Calculated properties

## GeMg2Si3Sr2Zn2 (C2)
r2SCAN results
mean distance d_avg of the 8 nearest atoms from the Zn site: 2.879 Å